{"formula": "RhSi", "sg": "Pnma", "case": "randomly placed Si atoms on Rh sites, 6.0 per 100 lattice sites, or 12% of the Rh sites", "xc": "GGA-PBEsol", "remark": "a cell changed shape, which a film might not allow", "closest Rh···Rh contact [Å]": 2.75, "minimum interatomic distance r_min for Rh-Si pairs [Å]": 2.30, "closest Si···Si contact [Å]": 2.35}